[DFT (r2SCAN)] molybdenum (Mo) [#229], H–H interstitial–interstitial complex, 108-site supercell, 3.69 Å apart, sharing no host neighbours, each H beside 4 Mo: excess relaxation volume of the pair over the two separated defects combined = 0.0 Å³, largest shift in position of any host atom = 0.08 angstrom, net Bader charge of hydrogen = -0.53 e, shortest H-Mo interatomic distance = 1.84 angstrom